Calculated properties

Calculations on magnesium cadmium zinc telluride (MgCd$_{2}$ZnTe$_{4}$) (space group Pmm2) with PET-MAD-S 1.6 (machine-learned potential) yield a Voigt–Reuss–Hill shear modulus of 15.18 GPa, a Young's modulus E in the Hill approximation of 40.37 GPa, a ν (Hill average) of 0.329, a polycrystalline longitudinal elastic wave velocity v$_{l}$ of 3.393 km/s, a transverse elastic wave velocity in the polycrystal of 1.711 km/s and a Debye temperature (elastic) of 178.1 K. With PET-OMAD-S (machine-learned potential), we obtain for LaIrGaN (space group P4/nmm) a Voigt–Reuss–Hill shear modulus of 45.88 GPa, a Young's modulus E in the Hill approximation of 123.2 GPa, an elastic modulus C$_{11}$ of 185.7 GPa, an elastic modulus C$_{12}$ of 78.92 GPa, an elastic modulus C$_{13}$ of 103.0 GPa and an elastic modulus C$_{33}$ of 251.9 GPa. Calculations on tetragonal SiS$_{2}$ with LDA yield a Voigt–Reuss–Hill shear modulus of 20.06 GPa, a Young's modulus E in the Hill approximation of 49.46 GPa, an elastic modulus C$_{11}$ of 60.11 GPa, an elastic modulus C$_{12}$ of -2.18 GPa and an elastic modulus C$_{13}$ of 32.72 GPa. With PET-OMAD-S (machine-learned potential), we obtain for barium platinum hydride (Ba$_{2}$PtH$_{4}$) (space group I4/mmm) a Voigt–Reuss–Hill shear modulus of 13.93 GPa, a Young's modulus E in the Hill approximation of 37.07 GPa, an elastic modulus C$_{11}$ of 60.36 GPa, an elastic modulus C$_{12}$ of 33.01 GPa, an elastic modulus C$_{13}$ of 20.79 GPa and an elastic modulus C$_{33}$ of 59.15 GPa.